Simulation summary

According to r2SCAN meta-GGA, PtIrTiMg (I4̄m2, #119) has a bare plasma frequency ωpl of 4.71 eV, a vF,rms of 6.94 ×10⁵ m/s, a ρ0 × λ of 15.6 ×10⁻¹⁶ Ω m², a lowest plasma frequency ωp of 1.49 eV, a max. plasma freq. of 7.88 eV and a resistivity–mean free path product along the best axis of 5.62 ×10⁻¹⁶ Ω m².
At the r2SCAN meta-GGA level, AuPt₂Ca₈ (Cm, #8) shows a bare plasma frequency ωpl of 2.50 eV, a vF,rms of 3.22 ×10⁵ m/s, a ρ0 × λ of 27.4 ×10⁻¹⁶ Ω m², a lowest plasma frequency ωp of 2.37 eV, a max. plasma freq. of 2.66 eV and a resistivity–mean free path product along the best axis of 24.3 ×10⁻¹⁶ Ω m².